First-principles data

rev-vdW-DF2 gives Ni(CH2CHCH2)2 adsorbed on Ni-terminated δ-Ni2Si(100) (axes b < a < c) precovered with 6.7 CH3 per nm² (simulation cell of 1.05 nm² in the surface plane) (remark: this method missed its lab check on clean surfaces; it binds differently on the clean surface) a ΔE_ads relative to the clean surface (positive = weaker adsorption) of 2.56 eV.
rev-vdW-DF2 gives the reaction ZrI* → Zr* + I* on Si-terminated ZrSi2(021) (axes c < a < b) (remark: this method missed its lab check) an activation energy from the adsorbed reactant of 1.06 eV.
r2SCAN+rVV10 on rescaled r2SCAN geometries gives F(i) in CoSi2 (cobalt disilicide) (Fm-3m) (P_F2 = 1 bar, solid solution only, compounds not considered) (remark: not checked against measurements; beyond the dilute limit, so only a formal value) a log10 of the equilibrium concentration of dissolved F in atoms per host atom at 100 °C of 7.5, a log10 of the equilibrium concentration of dissolved F in atoms per host atom at 400 °C of 2.9 and a log10 of the equilibrium concentration of dissolved F in atoms per host atom at 800 °C of 0.8.
rev-vdW-DF2//r2SCAN+rVV10 gives the reaction H2 → H* + H* (dissociative adsorption) on uncovered β-Ga2O3(010) (1.37 nm² slab cell) (remark: not checked against measurements; a product with both H on O may be much lower) an energy of reaction, from isolated reactants to product of -0.91 eV.
optB88-vdW//rev-vdW-DF2 predicts that AlH2Cp adsorbed on Al/Ru-terminated RuAl(110) (remark: the same calculation in rev-vdW-DF2 missed its lab check; an adsorbate's ring lies on the surface, and has nearly left its metal) has a formation energy (against AlH2Cp(g)) of -4.02 eV and a formation energy relative to Al(s), CH4(g) and H2(g) of 2.38 eV.
RPBE on r2SCAN+rVV10 geometries gives a shorted FeCAP made of (001)-oriented Pca21 Hf0.5Zr0.5O2 and Ag(110) electrodes (single-domain ordered-alloy film of 8 cation layers, abrupt interfaces, fcc-Ag coherently strained to the film, cubic fluorite as the polarization reference) (remark: the same calculation in HSE06 missed its lab check; the electrode is strained by up to 6.8%; an electrode reconstructed) an EC − EF at the interface that the polarisation points away from of 2.50 eV, a φBn at the interface where P points from the film into the electrode of 2.02 eV, an EF − EV at the interface that the polarisation points away from of 1.69 eV and a hole SBH at the interface on the head side of the polarization vector of 2.16 eV.
r2SCAN ΔSCF on r2SCAN+rVV10 geometries gives an Al atom (bonded to 3 C, and to O of the surface) of intact adsorbed AlMe3 on clean m-HfO2(-111) (areal coverage of 0.76 per square nanometer) (remark: not checked against measurements) an Al 2p3/2 chemical shift referenced to Al bonded to 3 C in trimethylaluminum (TMA) vapor of -1.83 eV, a ground-state (initial-state) contribution to the Al 2p3/2 binding-energy shift relative to Al bonded to 3 C in gaseous AlMe3 of -0.44 eV and a core-hole screening contribution to the Al 2p3/2 BE shift, referenced to Al bonded to 3 C in gaseous Al(CH3)3 of -1.39 eV.
r2SCAN+rVV10 gives a rearranged form of bare monoclinic ZrO2(001), after adsorbing 0.9 HBr per nm² (1.07 nm² cell) a pre-modification mean Bader charge of surface Zr that becomes bonded to 1 added Br of 2.62 e, a mean net atomic charge (Bader) after modification, surface Zr with 1 added Br neighbours of 2.62 e, a mean interatomic distance, prior to modification, along the Zr–O back bonds that stay intact, for surface Zr binding 1 added Br of 2.099 Å and a mean d(Zr–O) of intact back bonds, post-modification, surface Zr with 1 added Br of 2.139 Å.
harmonic transition-state theory on optB88-vdW//rev-vdW-DF2 gives the reaction Ni(dmap)2* → Ni(CH3N(CH3)CHCH(CH3)O)(dmap)* + H* on Ni/Si-terminated NiSi(111) precovered with 3.9 I per nm² (1.54 nm² cell, dmap: 1-dimethylamino-2-propoxide) (remark: the same calculation in rev-vdW-DF2 missed its lab check on clean surfaces' barriers; the barrier may be far too high, as the path may not begin at the reactant's lowest pose; the layer rearranges into a higher form than its reference, and a lower one may exist; may be too fast, as any rise to the separated fragments isn't counted) a log10(kf/s⁻¹) at 200 °C of -11.6, a log10(kf/s⁻¹) at 300 °C of -7.5 and a log10(kf/s⁻¹) at 400 °C of -4.5.
HSE06 on r2SCAN geometries gives a Ga atom (bonded to 4 O at 1.79 to 1.91 Å) in amorphous gallium zinc oxide with an atomic Ga:Zn ratio of 5:1 (quenched sample no. 6, free of defects) (remark: such values missed their lab check; a learned potential made the glass) a NQCC C_Q for Ga-71 of 15.0 MHz.
HSE06 on r2SCAN geometries gives a Zn atom (bonded to 4 O at 1.92 to 1.98 Å) in amorphous gallium zinc oxide with an atomic Ga:Zn ratio of 1:5 (quenched sample no. 7, free of defects) (remark: such values missed their lab check; a learned potential made the glass) a nuclear quadrupole coupling constant C_Q of ⁶⁷Zn of -16.4 MHz.
harmonic transition-state theory on r2SCAN+rVV10//rev-vdW-DF2 gives the reaction Al(N(CH3)2)3* → Al(N(CH3)2)2* + N(CH3)2* on Al-terminated θ-CuAl2(001) precovered with 8.2 Cl per nm² (1.83 nm² cell) (remark: the same calculation in rev-vdW-DF2 missed its lab check on clean surfaces' barriers; the surface itself rearranges; the layer rearranges into a higher form than its reference, and a lower one may exist; getting through the layer probably has a higher barrier; only an estimate, as no saddle converged; may be too fast, as any rise to the separated fragments isn't counted) a log10(kf/s⁻¹) at 200 °C of -5.5, a log10(kf/s⁻¹) at 300 °C of -3.1, a log10(kf/s⁻¹) at 400 °C of -1.5 and a decadic logarithm of the reactive sticking coefficient at 300 °C in the absence of blocking by the layer of -14.2.